{"compound": "CuCl(110) facet", "system": "reaction Cu(Me2amd)* → Cu vacancy + Cu(Me2amd)(g) (Me2amd = N,N'-dimethylacetamidinate) at a top Cu atom (originally bonded to 3 Cl), 1.60 nm^2 surface supercell", "method": "RPBE//r2SCAN+rVV10", "remark": "not checked against measurements; the whole slab distorted, so it may not be the real surface", "E_des of the etch product [eV]": 1.74}
{"compound": "Ni(111) carrying one adatom", "system": "reaction Ni(CO)2* → Ni(CO)2(g) at the added Ni atom (originally bonded to 3 Ni), 1.30 nm^2 surface supercell", "method": "RPBE//r2SCAN+rVV10", "remark": "not checked against measurements", "E_des of the etch product [eV]": 1.40}
{"compound": "SnF4(001) facet", "system": "reaction Sn(HCOO)4* → Sn vacancy + Sn(HCOO)4(g) at a top Sn atom (originally bonded to 6 F), 1.65 nm^2 surface supercell", "method": "RPBE//r2SCAN+rVV10", "remark": "not checked against measurements; a state may be metastable", "E_des of the etch product [eV]": 0.49}
{"compound": "LiF(100) facet", "system": "reaction Li(en)* + F* → Li vacancy + LiF(en)(g) (en = ethylenediamine) at a top Li atom (originally bonded to 5 F), 1.18 nm^2 surface supercell", "method": "RPBE//r2SCAN+rVV10", "remark": "not checked against measurements", "E_des of the etch product [eV]": 2.14}
{"compound": "fluorinated monoclinic HfO2(-111), with 18.3 F per nm²", "system": "reaction Hf(en)* + 4 F* → Hf vacancy + HfF4(en)(g) (en = ethylenediamine) at a top Hf atom (originally bonded to 6 F; already out on the surface, 6.3 Å from its lattice site), in a rebuilt form of the surface, 1.31 nm² cell", "method": "r2SCAN+rVV10", "remark": "not checked against measurements; includes a rearrangement of the surface; the surface has many rebuilt forms, and lower ones may exist; the surface is metastable, as it has a lower form", "E_des of the etch product [eV]": 3.69}
{"compound": "fluorinated α-Al2O3(0001) with 10.2 F/nm²", "system": "reaction Al(CH3CN)* + 3 F* → Al vacancy + AlF3(CH3CN)(g) at a top Al atom (originally bonded to 3 F and 3 O), reconstructed surface, 1.37 nm² cell", "method": "RPBE//r2SCAN+rVV10", "remark": "not checked against measurements; the surface has many rebuilt forms, and lower ones may exist", "E_des of the etch product [eV]": 2.98}
{"compound": "alpha-AlF3 (01-12) slab with one surplus AlF3 formula unit on the surface", "system": "reaction Al(N2H4)* + 3 F* → AlF3(N2H4)(g) at the added Al atom (originally bonded to 5 F), 1.92 nm^2 surface supercell", "method": "HSE06-D3(BJ)//r2SCAN+rVV10", "remark": "not checked against measurements; a state may be metastable", "E_des of the etch product [eV]": 3.40}
{"compound": "GaF3(01-12) at its fivefold site", "system": "reaction Ga(C2H5)2* + F* → Ga vacancy + GaF(C2H5)2(g) at a top Ga atom (originally bonded to 5 F), 2.01 nm^2 surface supercell", "method": "rev-vdW-DF2//r2SCAN+rVV10", "remark": "not checked against measurements; a state may be metastable", "E_des of the etch product [eV]": 2.23}
{"compound": "ZnF2(110) facet", "system": "reaction Zn(dmae)* + F* → Zn vacancy + ZnF(dmae)(g) (dmae = 2-dimethylaminoethoxide) at a top Zn atom (originally bonded to 5 F), 1.65 nm^2 surface supercell", "method": "r2SCAN+rVV10", "remark": "not checked against measurements", "E_des of the etch product [eV]": 4.89}
{"compound": "fluorinated rutile SnO2(110) slab with 9.3 surface F per nm²", "system": "reaction Sn(Me2amd)3* + F* → Sn vacancy + SnF(Me2amd)3(g) (Me2amd = N,N'-dimethylacetamidinate) at a top Sn atom (originally bonded to 5 O and 1 F), 1.29 nm^2 surface supercell", "method": "HSE06-D3(BJ)//r2SCAN+rVV10", "remark": "not checked against measurements; a state may be metastable; crowded by its periodic images; sensitive to the slab's thickness", "E_des of the etch product [eV]": 3.39}
{"compound": "delta-ZnCl2 (100)", "system": "reaction Zn(Me2amd)2* → Zn vacancy + Zn(Me2amd)2(g) (Me2amd = N,N'-dimethylacetamidinate) at a top Zn atom (originally bonded to 4 Cl), 1.82 nm^2 surface supercell", "method": "RPBE//r2SCAN+rVV10", "remark": "not checked against measurements; a state may be metastable", "E_des of the etch product [eV]": 0.08}
{"compound": "AgCl(100) facet", "system": "reaction Ag(Me2amd)* → Ag vacancy + Ag(Me2amd)(g) (Me2amd = N,N'-dimethylacetamidinate) at a top Ag atom (originally bonded to 4 Cl), 1.81 nm^2 surface supercell", "method": "RPBE//r2SCAN+rVV10", "remark": "not checked against measurements; the whole slab distorted, so it may not be the real surface", "E_des of the etch product [eV]": 1.07}
{"compound": "β-ZrF4(100)", "system": "reaction Zr(OiPr)4* → Zr vacancy + Zr(OiPr)4(g) at a top Zr atom (originally bonded to 6 F), 1.54 nm² cell", "method": "r2SCAN+rVV10", "remark": "not checked against measurements; a state may be metastable", "E_des of the etch product [eV]": 4.26}
{"compound": "InF3(01-12)", "system": "reaction In(N2H4)2* + 3 F* → In vacancy + InF3(N2H4)2(g) at a top In atom (originally bonded to 6 F), 1.17 nm² cell", "method": "r2SCAN+rVV10", "remark": "not checked against measurements; a state may be metastable", "E_des of the etch product [eV]": 5.14}
{"compound": "LaCl3(10-10) facet", "system": "reaction La(NMe3)* + 3 Cl* → La vacancy + LaCl3(NMe3)(g) at a top La atom (originally bonded to 8 Cl), 1.96 nm^2 surface supercell", "method": "rev-vdW-DF2//r2SCAN+rVV10", "remark": "not checked against measurements", "E_des of the etch product [eV]": 4.02}
{"compound": "fluorinated monoclinic ZrO2(-111), with 18.0 F per nm²", "system": "reaction Zr(CH3COO)4* → Zr vacancy + Zr(CH3COO)4(g) at a top Zr atom (originally bonded to 6 F; already out on the surface, 6.4 Å from its lattice site), in a rebuilt form of the surface, 1.33 nm² cell", "method": "r2SCAN+rVV10", "remark": "not checked against measurements; includes a rearrangement of the surface; the surface has many rebuilt forms, and lower ones may exist; the surface is metastable, as it has a lower form", "E_des of the etch product [eV]": 4.38}